Q: What does ωB97M-V with measured sublimation enthalpies give for the reaction Ru(CH2CHCHCH2)(PhEt)(g) + 32 O3(g) → Ru(s) + 12 CO2(g) + 32 O2(g) + 8 H2O(g) (PhEt: ethylbenzene) (remark: this method missed its lab check)?
A: The ΔH(298 K) of reaction is -130.58 eV.

Q: What does ωB97M-V with measured sublimation enthalpies give for the reaction Mo((CH3)3CN)2(N(CH3)2)2(g) + 12 H2O(g) → Mo(s) + 12 CO(g) + 27 H2(g) + 2 N2(g) (remark: this method missed its lab check)?
A: The ΔH(298 K) of reaction is 17.55 eV.